* zinc-blende gallium arsenide(110) surface, 6.0 Å film: r²SCAN ionization energy 5.25 eV; vs lab value: ionisation energy 5.56 eV ((110) face)